Calculated properties

At the PET-MAD-S 1.6 (machine-learned potential) level, monoclinic BaSeS (space group Cc) shows a V/N of 31.8 Å³ per atom.

At the MACE-MPA-0 (machine-learned potential) level, the (11-20) surface of PbCdTe2 (space group R-3m) (4.4 Å film) shows a surface energy γ of 0.07 J m⁻².

At the MACE-MPA-0 (machine-learned potential) level, rhombohedral La₃YO₆ (space group R3̄) shows a ΔH_f of -3.64 eV/atom.

According to LDA+SOC, the (0001) hexagonal Mg₃Au surface (space group P6₃/mmc) (film thickness 17.2 Å) has a density of states within about 0.2 eV of the Fermi energy of 0.348 states/eV per atom.

At the DFT (PBEsol) level, a neutral Al-on-As antisite (site 1 of 2) in trigonal Al₆SbAs₅ (space group P31m) (supercell of 36 atoms) shows a mean outward displacement of first-shell atoms from the defect site of 0.085 angstrom and a largest displacement of a host atom of 0.139 angstrom.

At the r2SCAN meta-GGA level, tetragonal Ag₂AlGaTe₄ (space group I4̄) shows an effective mass of electrons of 0.12 m_0.

At the r2SCAN meta-GGA level, a Pd substitutional on Cu in orthorhombic IrCoCu₂Al₄ (space group Cmm2) (site fraction 1/8) shows a density of states within about 0.4 eV of the Fermi energy of 0.103 states/eV per atom.

According to DFT-LDA, a neutral S-on-Hg antisite (site 2 of 3) in Cd3Hg3SSe5 (space group P3m1) (36-atom cell) has a calculated HOMO-LUMO gap of 0.167 eV.

At the DFT (PBE) level, rhombohedral MgZnSi₂O₆ (space group R3) shows a ΔH_f of -2.41 eV/atom.

According to PBE0@PBE, the (010) alpha-PbO2-type germanium(IV) oxide surface (space group Pbcn) (film thickness 10.8 Å) has an EA of 5.87 eV.

According to DFT (PBEsol), a neutral K vacancy in orthorhombic muriate of potash (KCl) (space group Immm) ((110)-oriented, in-plane biaxial strain of -1%, supercell size 32 atoms) has a mean outward displacement of first-shell atoms from the defect site of 0.115 angstrom and a largest displacement of a host atom of 0.125 angstrom.

At the SevenNet-0+D3(BJ) (machine-learned potential) level, a two-dimensional crystal of monoclinic InGaSe₂ (space group Cm) (layer number N = 1) shows a ΔH_f of -0.47 eV/atom.

At the PBE+D3(BJ) level, MoVS4 (space group P-6m2) shows a density of states within about 0.4 eV of the Fermi energy of 0.291 states/eV per atom, a spin polarization P close to the Fermi level of -19.83 % and a maximum spin magnetic moment on a single atom of 0.708 Bohr magnetons.

As measured, NbN (phase not stated) has a work function of 3.92 eV. At the DFT (PBE) level, the (112̄0) WC-type niobium(III) nitride surface (film thickness 5.9 Å) shows a work function of 4.03 eV.

According to rev-vdW-DF2, monoclinic Sn₂Ge₂AsS₂Cl (space group Pm) has an average distance d_avg from Sn to the 3 nearest atoms of 2.733 angstrom and an average distance d_avg from Ge to the 3 nearest atoms of 2.509 angstrom.

At the PET-OMat-S+D3(BJ) (machine-learned potential) level, a neutral As vacancy (next to 2 Al and 2 Ga) in GaAl4As5 (space group Imm2) (30-atom cell, from the pure elements) shows an E_f of 3.43 eV.

At the r2SCAN+D4 level, a sheet of AlOF (space group Pmmn) (2 layers) shows a valence band maximum below the vacuum level of 8.39 eV.

At the PBE0 level, Sb substituting for S (site 2 of 3) in Mg2Zn4S3Te3 (space group P3m1) (1 in 9) shows a calculated HOMO-LUMO gap of 0.000 eV.

At the PBE0@PBE level, the (010) surface of PbZnS2 (space group Cm) (7.6 Å film) (remark: doubtful: the cells may differ in a second way, such as a distortion that only some of them made, so their differences needn't come from the stated change) shows a calculated E_gap of 3.57 eV.

Experimentally, CaSnO3 (orthorhombic, Pnma) has a longitudinal speed of sound of 6.97 km/s (polycrystal) and a transverse speed of sound of 4.02 km/s (polycrystal). According to DFT (PBE), cubic perovskite calcium metastannate (space group Pm3̄m) has a polycrystalline longitudinal sound velocity of 7.100 km/s, a transverse sound velocity v_t of the polycrystalline aggregate of 4.008 km/s and a Debye temperature from elastic constants of 558.1 K.

According to DFT (PBE), a sheet of SnSSe has a calculated maximum bandgap in the neighbourhood of the Fermi energy of 0.915 eV and a calculated HOMO-LUMO gap of 0.915 eV.

According to DFT (PBEsol), cubic Zn₄Te₃S (space group P4̄3m) has a V/N of 25.6 Å³ per atom.

According to rSCAN, an Ag substitutional on Cd (site 4 of 5) in trigonal Cd₅HgSe₅Te (space group P3m1) (site fraction 1/15) has a calculated maximum bandgap in the neighbourhood of the Fermi energy of 0.288 eV and a calculated HOMO-LUMO gap of 0.000 eV.

According to DFT (PBE), IrPd2NiGe2 (space group P21/m) has a V/N of 14.9 Å³ per atom.

According to DFT (PBEsol), the (112̄0) trigonal ScInAl₂N₄ surface (space group P3m1) (film thickness 8.3 Å) has a valence band maximum below the vacuum level of 4.82 eV.

At the r2SCAN+rVV10 level, trigonal Cu₂InAlO₄ (space group P3̄m1) shows a V/N of 11.6 Å³ per atom.

According to PBE+D3(BJ), a neutral Se-on-S antisite (site 1 of 2) in trigonal In₄TeSe₂S (space group P3m1) (vs. pure elements, 48 atoms/cell) has an E_f of 0.15 eV.

According to DFT (PBE), monoclinic NiFe (space group P2/m) has a shortest interatomic distance of 2.488 angstrom.

At the r2SCAN+rVV10 level, the (100) tetragonal LiFeP surface (space group P4/nmm) (film thickness 7.3 Å) (remark: doubtful) shows a work function of 4.37 eV.

At the DFT (PBE) level, the (110) surface of chalcopyrite CuGaSe2 (space group I-42d) (10.1 Å film) shows a valence band maximum below the vacuum level of 5.16 eV.

According to DFT (PBEsol), an Al substitutional on Fe in rhombohedral CoFe (space group R3̄m) (site fraction 1/16) has a density of states within about 0.4 eV of the Fermi energy of 1.162 states/eV per atom, a spin polarization P close to the Fermi level of -38.06 %, a net μ_spin per cell of 61.5 Bohr magnetons and a maximum spin magnetic moment on a single atom of 2.403 Bohr magnetons.

At the r2SCAN meta-GGA level, the (001) monoclinic Ge₂Si₃ surface (space group C2/m) (16.0 Å thick hydrogen-passivated film) shows an EA of 3.69 eV.